| formula | functional | valence offset (film less substrate) [eV] | conduction offset (film less substrate) [eV] |
|---|---|---|---|
| B3 AlSb(110)/cubic Ca3SnO(110) heterointerface | r2SCAN+rVV10 with HSE06 band edges | -0.677 | 0.637 |